Calculated properties

compound & symmetry & method & remark & result \\
\hline
hexagonal NaZn$_{3}$Al & P6/mmm & PET-MAD-S 1.6 (machine-learned potential) & - & G$_{H}$ 18.50 GPa; Young's modulus E in the Hill approximation 50.08 GPa; second-order elastic constant C$_{11}$ 81.92 GPa; second-order elastic constant C$_{12}$ 32.85 GPa; second-order elastic constant C$_{13}$ 41.89 GPa; second-order elastic constant C$_{33}$ 131.1 GPa \\
trigonal ordered Cd$_{0.25}$Zn$_{0.75}$S$_{0.75}$Se$_{0.25}$ & P3m1 & Stillinger-Weber (force field) & - & G$_{H}$ 36.01 GPa; Young's modulus E in the Hill approximation 93.80 GPa; second-order elastic constant C$_{11}$ 126.8 GPa; second-order elastic constant C$_{12}$ 54.24 GPa; second-order elastic constant C$_{13}$ 52.79 GPa; second-order elastic constant C$_{33}$ 139.8 GPa \\
Mg3BIn & Pm-3m & MACE-MPA-0 (machine-learned potential) & - & G$_{H}$ 20.26 GPa; Young's modulus E in the Hill approximation 54.24 GPa; second-order elastic constant C$_{11}$ 117.8 GPa; second-order elastic constant C$_{12}$ 25.23 GPa; second-order elastic constant C$_{44}$ 10.77 GPa; isotropic Poisson ratio (VRH) 0.339 \\
tetragonal MoFe$_{2}$Al & I4/mmm & EAM (force field) & doubtful & G$_{H}$ 55.04 GPa; Young's modulus E in the Hill approximation 146.8 GPa; isotropic Poisson ratio (VRH) 0.333; polycrystalline longitudinal sound velocity 5.556 km s⁻¹; aggregate shear-wave velocity V$_{S}$ 2.779 km s⁻¹; Debye temperature derived from elastic moduli 388.2 K \\